Computed values

Task: estimate the LDA result for orthorhombic At2 Cs2 K1 Na1 O1 in Immm, No. 71 (remark: doubtful: it includes the strain energy of another functional's geometry).
Answer: energy of mixing from Cs2Na2OAt2 and Cs2K2OAt2 in the I4/mmm structure -0.790 meV/atom